DFT results

1. CoMnPdPt in Pmmm, -0.8% uniaxial strain along [010]: LDA density of states within about 0.4 eV of the Fermi energy 1.227 states/eV per atom, highest spin magnetic moment among all atomic sites 3.347 μ_B
2. C2SiV in P3m1, spins alternating (10-11) planes: GGA-PBE density of states within about 0.4 eV of the Fermi energy 0.557 states/eV per atom, highest spin magnetic moment among all atomic sites 0.000 μ_B, energy relative to the ferromagnetically initialized configuration 7.96 meV per V atom
3. ClCuPRu in Pmm2: PBE+D3(BJ) density of states within about 0.4 eV of the Fermi energy 0.694 states/eV per atom
4. Pt2SSe3 in C2/m: optB88-vdW (remark: doubtful: it relaxed to a cell whose proportions differ from the given one's by over 8%) density of states within about 0.4 eV of the Fermi energy 0.166 states/eV per atom, configurational energy (Pm ordering taken as zero) -0.624 meV/atom
5. SeSn2Te7W2 in Pm: optB88-vdW density of states within about 0.4 eV of the Fermi energy 0.549 states/eV per atom
6. Ni11Ge2Te4 in P4mm: r²SCAN+SOC density of states within about 0.4 eV of the Fermi energy 0.697 states/eV per atom
7. NbSeTe in P3m1: LDA density of states within about 0.4 eV of the Fermi energy 0.757 states/eV per atom
8. Hf3S5Te5Zr2 in P3m1: r²SCAN+D3(BJ) (remark: doubtful) density of states within about 0.4 eV of the Fermi energy 0.166 states/eV per atom
9. CrSi (chromium monosilicide) in P63/mmc, spins ferromagnetic: GGA-PBE density of states within about 0.4 eV of the Fermi energy 0.733 states/eV per atom, spin polarisation near the Fermi level 36.62 %, highest spin magnetic moment among all atomic sites 1.923 μ_B
10. GeLaRu3Si in P6/mmm: r²SCAN density of states within about 0.4 eV of the Fermi energy 0.801 states/eV per atom
11. O8TiVW2 in Immm: LDA+U (remark: not the ground state) density of states within about 0.4 eV of the Fermi energy 0.260 states/eV per atom, spin polarisation near the Fermi level 2.34 %, highest spin magnetic moment among all atomic sites 1.925 μ_B
12. Hf3Nb2O10 in I4/mmm, +2.4% biaxial strain in the (001) plane, other dimensions held: GGA-PBEsol (remark: doubtful: the average over energy may be far from the value at the Fermi level itself, and can even change the other way) density of states within about 0.4 eV of the Fermi energy 0.530 states/eV per atom
13. SnMoS4 in Imma, at 1.5 GPa: r²SCAN+rVV10 density of states within about 0.4 eV of the Fermi energy 0.471 states/eV per atom
14. Mo5Si3 in P63/mcm, -3% uniaxial strain along [0001]: rSCAN density of states within about 0.4 eV of the Fermi energy 0.737 states/eV per atom
15. CN5Nb5Ti in P3m1, at 8 GPa: GGA-PBEsol density of states within about 0.4 eV of the Fermi energy 0.414 states/eV per atom
16. WHf2SiO8 in P3m1, at 8 GPa: GGA-PBEsol density of states within about 0.4 eV of the Fermi energy 0.348 states/eV per atom